First-principles data

Na₃SiTe₃ in C2/m
functional: DFT (r2SCAN)
reciprocal of the direction-averaged inverse hole effective mass: 0.898 m_e

CsPbBr3 in I4/mcm
functional: TPSS
remark: doubtful: it includes the strain energy of another functional's geometry
E_f: -1.41 eV atom⁻¹